DFT results

With GGA-PBEsol, we obtain for GeSi2C2Sn (space group I-4m2) a N(E) within ~0.4 eV of EF of 0.160 states/eV per atom.
Calculations on Zr3CN2 (space group P-3m1) with GGA-PBEsol yield a N(E) within ~0.4 eV of EF of 0.269 states/eV per atom.
With GGA-PBE, we obtain for the point defect Ni_Ir in IrCu6Al (space group P4/mmm) (substitution level 1/4) a N(E) within ~0.4 eV of EF of 0.374 states/eV per atom.
With MS2, we obtain for PbSiGe2 (space group P-4m2) a N(E) within ~0.4 eV of EF of 0.090 states/eV per atom and a SiGe–PbGe mixing energy (F-43m endmembers as reference) of 86.75 meV atom⁻¹.
Calculations on the point defect Ge_Si in Fe3Si (space group Fm-3m) (substitution level 1/8) with GGA-PBEsol yield a N(E) within ~0.4 eV of EF of 0.832 states/eV per atom, a DOS spin polarization near EF of 10.94 %, a net spin magnetisation per cell of 38.91 Bohr magnetons and a maximum atom-resolved spin moment of 2.479 Bohr magnetons.
Calculations on the point defect W_Re in cubic ReO3 (substitution level 1/8) with r2SCAN+SOC (remark: doubtful: the k-mesh, or the interpolation on it, may be too coarse) yield a N(E) within ~0.4 eV of EF of 0.217 states/eV per atom.
Calculations on the point defect Sb_Nb (next to 2 C and 4 N) in Nb2WCN2 (space group Amm2) (substitution level 1/10) with GGA-PBEsol yield a N(E) within ~0.4 eV of EF of 0.150 states/eV per atom.
Calculations on the point defect Ag_Li (13-fold site) in Li2Si (space group R-3m) (6.25% Ag-doped) with GGA-PBEsol yield a N(E) within ~0.4 eV of EF of 0.194 states/eV per atom.
Calculations on the point defect Sn_Bi in BiVS4 (space group P-6m2) (substitution level 1/4) with LDA yield a N(E) within ~0.4 eV of EF of 0.674 states/eV per atom, a net spin magnetisation per cell of 0.000 Bohr magnetons and a maximum atom-resolved spin moment of 0.000 Bohr magnetons.
With PBE+D3(BJ), we obtain for the point defect V_Ta^0 in TaMoS2Se2 (space group P-6m2) (-3% biaxial epitaxial strain on (0001) (ordered-phase indexing), 24-atom simulation cell) a N(E) within ~0.4 eV of EF of 0.228 states/eV per atom.
With GGA-PBE, we obtain for the point defect In_Mo in MoC (space group P6_3/mmc) (substitution level 1/18) a N(E) within ~0.4 eV of EF of 0.379 states/eV per atom.
With GGA-PBE, we obtain for HfTaTiVSi8 (space group Cm) a N(E) within ~0.4 eV of EF of 0.447 states/eV per atom.
Calculations on the point defect Al_Sn (next to 6 Ag and 3 Sc) in ScAgSn (space group P31m) (substitution level 1/9) with r²SCAN yield a N(E) within ~0.4 eV of EF of 0.293 states/eV per atom.
With rev-vdW-DF2, we obtain for NbWSe3Te (space group P3m1) (remark: doubtful: the average over energy may be far from the value at the Fermi level itself, and can even change the other way) a N(E) within ~0.4 eV of EF of 0.471 states/eV per atom.
With LDA, we obtain for NbWS2Se2 (space group P-6m2) a N(E) within ~0.4 eV of EF of 0.402 states/eV per atom.
With r²SCAN, we obtain for Sn2Si5 (space group R3m) a N(E) within ~0.4 eV of EF of 0.043 states/eV per atom.